Computed values

Within Boltzmann equation in PET-MAD, on a structure that the potential relaxed and DFT didn't, Al₂Ge₃O₉ in P2/m (temperature: 300) is found to have a mean lattice thermal conductivity at 300 K by the Boltzmann equation in a learned potential of 16.12 W/(m K), a lattice thermal conductivity in its best direction at 300 K by the Boltzmann equation in a learned potential of 29.43 W/(m K), a lattice thermal conductivity in its worst direction at 300 K by the Boltzmann equation in a learned potential of 7.06 W/(m K), a ratio of the best direction's lattice thermal conductivity to the worst's at 300 K by the Boltzmann equation in a learned potential of 4.17, a mean lattice thermal conductivity with one isotope of each element at 300 K by the Boltzmann equation in a learned potential of 16.48 W/(m K) and a mean width of the phonons, as a share of their frequency, at 300 K by the Boltzmann equation in a learned potential of 1.25 %.